Computed values

When Re2AuZn2SbO14 [P-31c] is calculated with r2SCAN+rVV10, the net magnetic moment is 0.00 μB/atom.

When Zr2ScKO2N2 [P63mc] is calculated with DFT-r2SCAN, the formation energy is -2.45 eV/atom.

We ran r2SCAN+rVV10 on Hg2Ti6C5 [P63/mmc] and found that its calculated band gap is 0.00 eV.

When Lu2Bi2In2S9 [P21/m] is calculated with r2SCAN+rVV10, the net magnetic moment is 0.00 μB/atom.